{"formula": "ordered Mg₀.₅Hg₀.₅S", "sg": "Cm", "case": "(010) surface, d_slab = 6.2 Å", "xc": "sX-LDA", "ionization potential [eV]": 6.51}